At the WC level, Ag₂ZnGa₂S₅ (No. 8) shows a mean electron effective mass of 0.15 electron masses.

At the LDA level, C₇H₃F₂As (No. 11) (under an applied pressure of 2 GPa) shows a mean electron effective mass of 2.10 electron masses.